When I_{i} migration in cubic Rh in Fm-3m (along the migration path, I displaces a host Rh atom and occupies its site) is calculated with r²SCAN+rVV10 + harmonic transition-state theory on rescaled r²SCAN geometries and vibrations (remark: not checked against measurements; the small cell strains the interstitial, raising its energy; the small cell strains the saddle, raising its energy; one saddle of the network is mostly a move of host atoms, with an assumed prefactor; the barrier differs much at the rougher settings that chose the path; most of the impurity would be trapped at vacancies, so a measured diffusivity would be lower), the log10 of the diffusivity in m²/s (100 °C) is -17.5, the log10 of the diffusivity in m²/s (400 °C) is -12.6, the log10 of the diffusivity in m²/s (800 °C) is -10.4, the activation energy of diffusion (Arrhenius slope at 400 °C) is 0.81 eV and the log10 of the diffusion prefactor D0 in m²/s (400 °C) is -6.5.